Simulation summary

At the transition-state theory on optB88-vdW//r²SCAN+rVV10 level, bis(ethylbenzene)molybdenum adsorbed on a full inhibitor layer of trimethoxy(propyl)silane (bound by Si(nPr)(OMe)3 → SiC5H13O2* + CH2O* + ½ H2; 2.0 per nm²) on bare Mo(110) (1.54 nm² cell, gas at 10 Pa) (remark: not checked against measurements; with estimated vibrations) shows a log10(equilibrium coverage) of the molecularly adsorbed species at 250 °C, as a fraction of sites and with reactions neglected of -4.8. At the r²SCAN-D4//PBE0-D3(BJ) level, the gas-phase reaction MnI3 → MnI2 + I shows a DH_298 (bond dissociation enthalpy) of 103.7 kJ/mol. At the B2GP-PLYP-D3(BJ)//ωB97X-D3(BJ) level, the ionizing electron–molecule collision e + Ag(CO) → CO + Ag⁺ + 2e in the gas phase (remark: not checked against measurements) shows a thermochemical threshold at 0 K of 7.62 eV. At the a collision-limit estimate on CCSD(T)//PBE0-D3(BJ) with Lindemann falloff level, the gas-phase reaction RuO2 → RuO + O (remark: not checked against measurements; a large T1 diagnostic; spin-orbit coupling is treated only roughly; the products need a change of spin) shows an upper bound on the rate constant as log10(k/s⁻¹), 300 °C, 100 Pa N2 of -38.4. According to DFT (r2SCAN), an O atom (bonded to 3 In and 1 Ga; 3.60 Å from the defect) at an O vacancy (charge 0; the missing O was bonded to 2 In and 1 Ga; nearest metals In at 1.8 Å, In at 2.3 Å, Ga at 3.0 Å, Ga at 3.1 Å and Ga at 3.3 Å) in amorphous In-Ga oxide (In:Ga = 1:1) (remark: not checked against measurements; a learned potential made the glass; with the core hole its sign may differ) has an O 1s XPS binding energy shift (initial-state approximation) referenced to the mean of all O sites in the defect-free film of 0.07 eV and a ΔEB(O 1s, initial state) with respect to the same site in the defect-free cell of -0.20 eV. According to r²SCAN-D4//ωB97X-D3(BJ), the gas-phase dissociative electron attachment e⁻ + HfHCl → HfH⁻ + Cl (remark: not checked against measurements) has a thermochemical threshold at 0 K of 4.81 eV. According to PBE0-D3(BJ)/SMD//B3LYP-D4, the aqueous cleavage of the Si-O bond of Si(CH3)(OH)2-OSiH3 (a cluster model of a low-k organosilicate) by water (helped by H2PO4⁻) (3 further explicit waters, etchant at 1 mol/L, associative path) (remark: this method missed its lab check) has an effective activation Gibbs energy at 25 °C (maximum rise above the lowest preceding minimum, reactants included) of 78.4 kJ/mol and a log10 of the pseudo-first-order Eyring rate constant per bond in s⁻¹ at 25 °C and 1 mol/L etchant of -0.9. According to r²SCAN+rVV10, the ligand transfer F* + SiCl2(CH3)2 → Cl* + SiFCl(CH3)2, which hands Cl to a top Si atom (originally bonded to 3 O and 1 F) on amorphous SiO2 with 4.1×10¹⁴ F atoms/cm² (1.45 nm² cell) (remark: one patch of a glass that a learned potential made) has a d(Cl–Si) of the new bond in the product of 2.01 Å. According to hybrid DFT (HSE06), Ni_Ga in β-Ga2O3 (space group C2/m, monoclinic) (on the Ga site with 6 O neighbours at a mean 2.00 Å, net spin 1 μB at charge 0 and 2 μB at charge -1) (remark: a lower electronic state was found; the host also self-traps holes; such barriers missed their lab check, and real ones can be far lower) has a Marcus activation energy for hole capture by the defect in charge state -1 of 0.08 eV. According to DFT (PBEsol), a lone copper adatom at a B step on Cu(111) whose edge has silver in every second site (remark: the same calculation in r2SCAN+rVV10 missed its lab check on barriers; the adatom is metastable, as it's lower once it enters or rearranges the surface; the added element's arrangement is assumed) has an Ea for hopping on the upper terrace of 0.070 eV, an energy barrier for hops parallel to the step, at its lower edge of 0.553 eV, a barrier for adatom descent by rolling over the step edge, from the upper-edge site of 0.719 eV, an ES barrier for descent by hopping, E_saddle(step) − E_saddle(terrace) of 0.583 eV, an exchange barrier for interlayer transport down the step, measured from the upper-edge site of 0.101 eV and an Ehrlich–Schwoebel barrier for exchange (step-descent saddle energy minus terrace saddle energy) of -0.035 eV. According to ωB97M-V//ωB97X-D3(BJ), gas-phase fragmentation of the RuI(CO)⁻ anion to Ru(CO)⁻ and atomic iodine (remark: not checked against measurements; includes a large, rough spin-orbit shift) has a ΔE of dissociation at 0 K of 4.05 eV. According to r²SCAN ΔSCF on HSE06 geometries, a Ga atom (bonded to 3 N at 1.94 to 2.09 Å and 1 Ga at 2.67 Å; 1.8 Å from the defect's centre; 0.7 Å into the GaN from the interface at the Ga face (0001) of GaN) at an N vacancy (charge -1; 1.4 Å into the GaN from the interface at the Ga face (0001) of GaN) in a stack of Si3N4/GaN (polar faces) (remark: atoms' shifts narrowly missed their lab check; one small model of the interface) has a Ga 2p BE shift (reference: mean line position inside defect-free GaN) of -0.83 eV. At the hybrid DFT (HSE06) level, a Cu-for-B substitution in h-BN (remark: this method missed its lab check) shows a max. stable charge state q of 1 e and a lowest stable charge state q of -2 e. According to RPBE//rev-vdW-DF2, the reaction Hf(N(CH3)2)(NH2)* + H* → Hf(NH2)* + HN(CH3)2* on Hf/N-terminated HfN(100) (remark: this method puts whole depositions too far uphill; the program warned about an electronic state) has a ΔE of reaction with adsorbates at infinite separation of 1.68 eV. According to HSE06-D3(BJ)//r²SCAN+rVV10, the reaction SiH3CH3(g) → SiH2CH3* + H* (dissociative adsorption; SiH2CH3 goes to the As atom and H to the Si atom) at the two atoms of one dimer (bare Si and bare As) on unpassivated, adsorbate-free Si(001) surface, 2×1 (2.36 nm² cell) (remark: not checked against measurements; its electronic state is in doubt) has an adsorption energy before reaction (negative if bound) of -0.65 eV and a reaction energy ΔE, separated reactants → product of -1.52 eV. At the r²SCAN+rVV10 level, a neutral Bi atom on Si's site in unpassivated, adsorbate-free Si(001) surface, 2×1 (2.36 nm² cell) (remark: this method missed its lab check) shows a segregation energy from layer 9 to the surface layer, negative if favorable of -2.27 eV, an E_seg(9→2), negative = favourable of -0.62 eV, a third-layer segregation energy between the dimer rows, referenced to the ninth layer, negative if favourable of -0.48 eV, a third-layer segregation energy under a dimer row, referenced to the ninth layer, negative if favourable of -0.21 eV, a ΔE_seg (L9 → L4, trough site between dimer rows), <0 favourable of -0.43 eV and an E_seg, 9th → 4th layer, under a dimer row (negative if favorable) of -0.30 eV.